| Compound | Symmetry | Functional | Remark | Result |
|---|---|---|---|---|
| AgIn4Sb | C2/m, No. 12 | optB86b-vdW | - | electronic density of states near the Fermi level (within about 0.2 eV) 0.450 states/eV per atom |
| Ta2Sn | I4/mmm, No. 139 | r2SCAN | - | elastic stiffness c13 115.7 GPa; elastic stiffness c33 321.6 GPa; elastic stiffness c44 97.88 GPa; Poisson's ratio νH in the Hill approximation 0.282; polycrystalline P-wave velocity 4.610 km/s; transverse sound velocity vt of the polycrystalline aggregate 2.539 km/s |
| IrPTe | Pmn21 | HSE06 | - | calculated minimum direct band gap 1.859 eV |
| GaAlNP | P3m1, No. 156 | MACE-MPA-0+D3(BJ) (machine-learned potential) | without LO-TO splitting | maximum zone-center phonon frequency (no LO-TO splitting) 602 1/cm |